r2SCAN+rVV10 gives CuInSn2SiN4 (space group P21) a volume of 14.8 Å³ per atom.

r2SCAN meta-GGA gives tetragonal Ba1 Fe1 Ni1 P2 (space group I$\bar{4}$m2) a density of 5.59 g/cm³, an energy above competing phases of -24 meV/atom, a cohesive energy of 4.50 eV/atom and a states at Fermi level of 0.49 per eV per atom.

r2SCAN+U predicts that trigonal Ba4 Ni5 O20 Ti4 (space group P3m1) has a net moment of 0.00 μB per atom.

r2SCAN meta-GGA gives tetragonal Co1 P1 Sr1(114) surface (space group I4$_{1}$md) a surface energy of 0.81 J/m².

a test of r2SCAN+U's magnetic order (no splitting calculated) predicts that monoclinic Fe1 H2 Ni1 O4 (space group Cc) (remark: not an altermagnet) has a mean altermagnetic splitting in HSE06 of 0.000 eV.

r2SCAN+rVV10 predicts that monoclinic O7 Ru2 Zr1 (space group P2/c) has an energy of formation of -1.87 eV per atom.

r2SCAN meta-GGA gives AlTiN (space group I41md) a volume of 11.8 Å³ per atom.

r2SCAN+U predicts that triclinic O6 Ru3 Ti1 (space group P$\bar{1}$) has a density of 6.84 g/cm³, an energy above competing phases of 84 meV/atom and a states at Fermi level of 0.36 per eV per atom.